DFT results

[HSE06 on r2SCAN geometries] amorphous ternary oxide containing indium and gallium in a mole ratio of 1 to 2, O atom (neighbours Ga at 1.88 Å (which has 4 O), Ga at 1.99 Å (4 O), In at 2.21 Å (4 O); 5.85 Å from the defect) at an O vacancy holding one H (charge 0; as H on metal; the missing O was bonded to 4 In; nearest metals In at 2.0 Å, In at 2.3 Å, In at 2.4 Å, Ga at 3.4 Å and Ga at 3.6 Å) (remark: not checked against measurements; a learned potential made the glass; it may ionize in a larger cell; this form is never the stable one in HSE06): A_iso(¹⁷O) = -123 MHz, principal ¹⁷O HFCC (smallest in magnitude) = -118 MHz, principal value of A(¹⁷O) with the second-largest magnitude = -119 MHz, principal ¹⁷O hyperfine coupling constant of largest magnitude = -132 MHz
[HSE06 on r2SCAN geometries] an extra Ti atom in silicon-rich hydrogenated amorphous silicon nitride (SiN:H) with 13% H, charge +2, Fermi level at mid-gap, mean over cells' lowest sites (remark: not checked against measurements; the glass is a bond-switching model): insertion energy relative to an isolated Ti atom = -2.89 eV